Simulation summary

Compound & Space group & Case & Method & Remark & Energy of substitution [eV] \\
\hline
cubic MgO & Fm-3m, #225 & Au on the Mg site (Au$_\text{Mg}$), 1/16 substitution & optB88-vdW & doubtful: it includes the strain energy of another functional's geometry & 8.05 \\
1T-HfTe$_{2}$ & - & Ta on the Hf site (Ta$_\text{Hf}$), 1/9 substitution & SevenNet-l3i5 (machine-learned potential) & doubtful: it includes the strain energy of another functional's geometry & 1.68 \\
HfPt2SSe5 & P3m1 & Te substituting for Se (site 5 of 5), 1 in 20 & optB88-vdW & doubtful: it includes the strain energy of another functional's geometry & 0.87 \\
cubic Ba$_{2}$Ir$_{3}$O$_{9}$ & I23, #197 & Co on the Ir site (Co$_\text{Ir}$), 1/6 substitution & r2SCAN+rVV10 & doubtful: it includes the strain energy of another functional's geometry & -0.55 \\